gaseous Fe(acac)3 (name: tris(acetylacetonato)iron) was studied in ωB97M-V//ωB97X-D3(BJ) (remark: spin-contaminated), where its C 2p contribution to the orbital from which the electron is removed in vertical ionisation equals 59 %, its O 2p contribution to the orbital from which the electron is removed in vertical ionisation equals 36 % and its rms radius of the hole orbital for vertical ionization equals 1.7 Å.